DFT results

vacant O site in amorphous InGaZnO₄ (3 K/ps quench) (averaged over O sites coordinated by 4 In) was studied in r2SCAN (remark: a learned potential made the glass; not checked against measurements), where its energy relative to the average O site (charge +2) equals 0.00 eV. Within transition-state theory on RPBE-D3(0) on r2SCAN+rVV10 geometries, a lone Br atom on a single substrate-free layer of pristine 2D h-BN (remark: not checked against measurements; bonds of the sheet break open; the atom probably desorbs more easily than it passes; rough, by a factor of ten or more; no tunnelling) is found to have a log10 of the rate of crossing the barrier through the sheet in s⁻¹ (from where it lands, 25 °C) of -153.3 and a log10 of the rate of crossing the barrier through the sheet in s⁻¹ (from where it lands, 400 °C) of -61.7. the C interstitial at SiO₂/4H-SiC interfaces on the two polar faces (0.9 Å into the amorphous SiO2 from interface 1, the Si face, (0001), of 4H-SiC against SiO2, bonded to 1 C + 1 O + 1 Si at charge +2, bonded to 1 C + 2 Si at charge -2) was studied in HSE06 (remark: one site in one model; the defect moves or rebonds away from this site), where its net spin moment (charge state -1) equals 1 μB, its length of the C atom's shortest bond, to C (charge state -1) equals 1.353 Å, its intrinsic atomic orbital (IAO) charge of the C atom (charge state -1) equals -0.55 e and its largest Hirshfeld spin of one atom, on Si (charge state -1) equals 0.56 μB. The ligand transfer F* + HI → I* + HF, which hands I to a top Hf atom (originally bonded to 5 F and 1 O) on amorphous HfO₂ with 6.7 F/nm² (1.19 nm^2 surface supercell) was studied in r2SCAN+rVV10 (remark: one patch of a glass that a learned potential made; the saddle covers only part of the step; the surface is metastable, as it has a lower form), where its Bader charge of the reacting F atom at the transition state equals -0.75 e, its Bader charge of the reacting H atom at the transition state equals 0.28 e and its Bader charge of the reacting I atom at the transition state equals -0.21 e. 3C-SiC (F-43m) with Bi on 1.56% of the Si sites (7.6×10²⁰ cm⁻³) (periodic array of neutral dopants, at the undoped r2SCAN lattice, no spin-orbit coupling) was studied in LAK on r2SCAN geometries (remark: the same calculation in HSE06 missed its lab check), where its computed change in the band gap on doping (between the host-like band edges) equals -0.015 eV. A C atom (in a molecule with no bond to the surface; bonded to 3 H and C) of intact adsorbed EtOH on OH-terminated amorphous SiO₂ (4.1 OH nm⁻²) (coverage 0.69 × 10¹⁴ cm⁻²) was studied in r2SCAN on r2SCAN+rVV10 geometries (remark: one small patch, and a learned potential made the glass; the surface is metastable, as it has a lower form), where its Bader charge of C (ground state) equals -0.02 e, its Bader charge of C (with the core hole, counting its charge) equals -1.12 e and its adsorbate's gain of Bader electrons with the core hole (which overstates the charge transfer) equals 0.06. Within r2SCAN-D4//ωB97X-D3(BJ), gaseous SiMe3(NHtBu) (name: (tert-butylamino)trimethylsilane) (remark: not checked against measurements) is found to have a vertical ionization energy of 7.92 eV and an adiabatic ionization energy of 7.56 eV. Within optB88-vdW//rev-vdW-DF2, Ru(acac)2* + O* → Ru(CH₃C(O)CHC(CH₂)O)(acac)* + OH* on Ru(101̄1) (acac: acetylacetonate) (remark: the same calculation in rev-vdW-DF2 missed its lab check) is found to have an activation barrier from the separately adsorbed reactants of 1.04 eV. Within transition-state theory on HSE06-D3(BJ)//r2SCAN+rVV10, tetrakis(tert-butoxo)hafnium adsorbed on a full inhibitor layer of acetic acid (bound by AcOH + NH2* → C2H3O2* + NH3; 4.3 per nm²), less one molecule per cell, on amorphous Si3N4 with 4.3 NH2 and 4.3 NH per nm² (1.16 nm² cell) (remark: not checked against measurements; crowded by its periodic images; one patch of a glass that a learned potential made; the slab has a lower form; with estimated vibrations) is found to have a log10 of the rate constant of molecular desorption in s⁻¹ (150 °C) of 10.8. Within r2SCAN+rVV10, the reaction H2O(g) → OH* + H* (dissociative adsorption; OH goes to the Si atom and H to the Ge atom) at neighbouring atoms of two dimers in one row (bare Si and bare Ge) on bare Si(001)-2×1 surface (periodic surface cell, 2.36 nm²) (remark: not checked against measurements; the adsorbed state is at another site) is found to have an adsorption energy before reaction (negative if bound) of -0.95 eV. Al/Ta co-doped tetragonal HfO₂ (P42/nmc) with 12.5% Al and 12.5% Ta on the cation sites (stress-free, Hf₂₄Al₄Ta₄O₆₄ SQS supercell, one configuration) was studied in HSE06 on r2SCAN+rVV10 geometries (remark: the same calculation in r2SCAN+rVV10 missed its lab check; the tetragonal cell is distorted, and is tetragonal only on average), where its energy relative to the polar Pca21 phase equals -1.9 meV per formula unit. Within rev-vdW-DF2, the band of the antisymmetric N-H stretch of weakly hydrogen-bonded NH2 bonded to Al (6 modes per cell) on AlN(10-10), with one NH2 on each top Al and one H on each top N (0.9 nm² cell) is found to have a harmonic wavenumber (intensity-weighted mean) of 3445 cm-1. WF₆ over fluorinated rutile SnO₂(110) bearing F at 4.7 nm⁻² in terminal and 4.7 nm⁻² in bridging sites (undissociated, 0.78 molecules/nm²) was studied in r2SCAN+rVV10, where its shortest nonbonded distance from adsorbate W to surface F equals 3.43 Å and its largest change in W-F bond length on adsorption equals 0.010 Å. HCHO adsorbed on Hf/N-terminated HfN(100) was studied in rev-vdW-DF2 (remark: this method missed its lab check on binding energies; the program warned about an electronic state), where its harmonic free energy of adsorption at 10 Pa (200 °C) equals -1.10 eV, its harmonic free energy of adsorption at 10 Pa (300 °C) equals -0.85 eV and its harmonic free energy of adsorption at 10 Pa (400 °C) equals -0.59 eV. Within r2SCAN-D4//ωB97X-D3(BJ), the gas-phase dissociative electron attachment e⁻ + AsMe2Ph → AsMePh⁻ + CH3 (remark: not checked against measurements) is found to have a thermochemical threshold energy at 0 K of 1.17 eV. Within rev-vdW-DF2//r2SCAN+rVV10, an inhibitor layer of 1,2,4-triazole (bound by triazole + OH* → C2H2N3* + H2O) on amorphous Al₂O₃ surface with an OH density of 7.2 nm⁻² (simulation cell cross-section 1.11 nm²) (remark: r2SCAN+rVV10 missed its lab check on layers' densities and losses; one patch of a glass that a learned potential made; sensitive to the site; some protons have moved; the slab has a lower form) is found to have a reaction energy per added molecule (from 0 to 0.9 per nm²) of -0.54 eV and a reaction energy per added molecule (from 0.9 to 1.8 per nm²) of -0.46 eV.